crystal, case, method, remark, result
a-InGaZnO4 at a low density of 4.75 g/cm³, "O atom (bonded to 1 In, 1 Ga and 2 Zn; 3.20 Å from the defect) at an O vacancy (charge 0; the missing O was bonded to 1 In, 1 Ga and 2 Zn; nearest metals Zn at 2.1 Å, Ga at 2.2 Å, In at 2.3 Å, Zn at 2.4 Å and Zn at 3.0 Å)", HSE06 on r2SCAN geometries, such values missed their lab check; a learned potential made the glass, ¹⁷O quadrupolar coupling constant C_Q 3.80 MHz
amorphous SiO2 with 4.1 OH per nm², "reaction Mo(cht)(CO)3 → Mo(cht)(CO)2* + CO (Mo(cht)(CO)3 = tricarbonyl(cycloheptatriene)molybdenum) at a full inhibitor layer of bis(dimethylamino)dimethylsilane (bound by SiMe2(NMe2)2 + H* → SiC4H12N* + C2H7N; 2.1 per nm²), less one molecule per cell,, 1.45 nm² cell, gas at 10 Pa", transition-state theory on optB88-vdW//r2SCAN+rVV10, not checked against measurements; one patch of a glass that a learned potential made; the reference layer relaxed to a lower form; the separated products may be too high; the slab has a lower form; with estimated vibrations, "Ea,des of the gaseous product at 250 °C (Arrhenius) 0.48 eV; log10(k_des/s⁻¹) of the gaseous product at 250 °C 8.9"